DFT results

According to MS2, perovskite rubidium cobalt trifluoride (remark: the highest polar mode's) has a transverse optical phonon frequency at the Γ point of 383 cm^-1.